Computed values

Task: estimate the r²SCAN result for Sc2Co (I4/mcm).
Answer: reflectance at 450 nm 50 %, reflectance at 550 nm 53 %, reflectance at 633 nm 55 % and reflectance at 650 nm 55 %

Q: What does r²SCAN give for Sr2PdSi3 (Fmmm)?
A: The reflectance at 450 nm is 34 %, the reflectance at 550 nm is 34 %, the reflectance at 633 nm is 40 % and the reflectance at 650 nm is 41 %.

Q: What does r²SCAN give for tetragonal Ta2VRu (P4/mmm)?
A: The N(E_F) with SOC is 0.43 per eV per atom and the cohesive energy E_c including the spin-orbit interaction is 6.80 eV atom⁻¹.

Q: What does r²SCAN+U give for rhombohedral CoAlO3 (R-3)?
A: The elastic shear modulus is 161 GPa, the Young's modulus (Y) is 401 GPa, the Poisson's ratio (μ) is 0.25, the density is 5.21 g/cm^3, the inverse volume compressibility is 262 GPa and the elastic anisotropy (universal index) is 0.15.

Task: estimate the r²SCAN result for chalcopyrite BeGeP2.
Answer: n(Ge 4s) per atom summed over filled states 1.3, occupied Ge 4s band centre relative to the VBM -9.60 eV, n(Ge 4p) per atom summed over filled states 2.4, n(P 3p) per atom summed over filled states 3.6 and occupied P 3p band centre relative to the VBM -3.30 eV

Q: What does r²SCAN+rVV10 shifted to the HSE06 gap give for triclinic C13H12FNO4 (P-1)?
A: The long-wavelength refractive index is 1.77, the clamped-ion dielectric permittivity ε(∞) is 3.12, the refractive index n (λ = 589 nm) is 1.84, the optical birefringence (λ → ∞) is 0.516, the birefringence at 589 nm is 0.638 and the V-number is 13.

Task: estimate the HSE06 result for rhombohedral CmH2Br (R-3m).
Answer: computed min. direct gap 3.05 eV and computed energy gap including spin-orbit interaction 2.57 eV

Q: What does r²SCAN+U give for tetragonal NaMnScF6 (P4_2nm)?
A: The conduction-band effective mass parallel to the ab plane is 3.5 m₀ and the effective electron mass in the c direction is 3.4 m₀.

Task: estimate the r²SCAN result for tetragonal DyCr2Si2 (I4/mmm).
Answer: ΔH_f -0.57 eV atom⁻¹

Task: estimate the r²SCAN result for tetragonal Ni4AuZn5 (P4/mmm).
Answer: Drude plasma energy ħΩ_p 6.17 eV, RMS Fermi velocity 7.62 ×10⁵ m/s, resistivity–mean free path product (ρλ) 10.8 ×10⁻¹⁶ Ω m², minimum plasma energy ħω_p 5.62 eV, maximum plasma energy ħω_p 7.15 eV and ρλ product along the best axis 8.83 ×10⁻¹⁶ Ω m²

Q: What does r²SCAN+rVV10 give for rhombohedral ordered In0.5Al0.5Sb (R3m)?
A: The elastic shear modulus is 26.8 GPa, the Young's modulus (Y) is 68.4 GPa, the Poisson's ratio (μ) is 0.28, the density is 5.03 g/cm^3, the inverse volume compressibility is 51.2 GPa and the elastic anisotropy (universal index) is 0.52.

Task: estimate the r²SCAN result for orthorhombic Nb2Ni3B2 (Cmmm).
Answer: Nb-site V_zz -2.84 ×10²¹ V/m², EFG asymmetry parameter η at the Nb site 0.62, absolute value of eQV_zz/h at the niobium nucleus 22.0 MHz, maximum niobium nuclear quadrupole resonance (NQR) frequency 3.55 MHz, B-site V_zz 0.11 ×10²¹ V/m² and EFG asymmetry parameter η at the B site 0.59